First-principles data

With r2SCAN+rVV10 with HSE06 band edges, we obtain for the antimony self-interstitial (Sb_i) in CuSbS3 in R-3 (remark: further charges may be stable) a no. of unpaired e⁻ (charge +3) of 0.00, a no. of unpaired e⁻ (charge +2) of 1 and a no. of unpaired e⁻ (charge +1) of 0.00.